Simulation summary

Q: What does r²SCAN+rVV10 give for CuHgTeI (Pna21)?
A: The modulus of rigidity (G) is 11 GPa and the Young's modulus is 30 GPa.